orthorhombic sodium nickel oxide (Na$_{2}$NiO$_{2}$) (space group Immm, No. 71) | the learned potential PET-OMATPES, at its own relaxed structure and not DFT's | volume, as a learned potential alone relaxes it: 12.09 Å³ per atom | formation energy, as a learned potential alone relaxes it: -1.414 eV per atom | energy above rivals, as a learned potential alone relaxes it: 6 meV per atom
trigonal palladium chloride (PdCl$_{2}$) (space group P$\bar{3}$m1, No. 164) | r²SCAN+rVV10 | density: 4.53 g/cm³ | energy above competing phases: 68 meV/atom | cohesive energy: 3.00 eV/atom; vs experiment: PdCl2 (orthorhombic, Pnnm): density = 4 g/cm³ (291 K); PdCl2 (phase not stated): cohesive energy = 2.83 eV per atom (heats of formation)
Cr2ZrO8 (space group P-3m1) | r²SCAN+U | density: 3.23 g/cm³ | energy above competing phases: -5 meV/atom
Eu2As2O7 (space group C2/m) | r²SCAN+U, with Eu²⁺ and U = 5 eV | position of the lowest empty 4f level by r2SCAN+U: 13.5 eV | position of the highest filled 4f level by r2SCAN+U: 3.0 eV
monoclinic CsTeSe$_{3}$ (space group P2$_{1}$/c, No. 14) | hybrid DFT (HSE06) | computed band gap: 1.31 eV
cubic intermetallic TiCo$_{2}$Zn (space group Fm$\bar{3}$m, No. 225) | DFT-PBE | density: 7.86 g/cm³ | energy above competing phases: -91 meV/atom | cohesive energy: 4.46 eV/atom | states at Fermi level: 0.18 per eV per atom
cubic yttrium gold antimonide (Y$_{3}$Au$_{3}$Sb$_{4}$) (space group I$\bar{4}$3d, No. 220) | hybrid DFT (HSE06) | computed band gap: 0.97 eV
HfGeS (space group P4/nmm) | DFT-PBE | formation energy: -1.05 eV/atom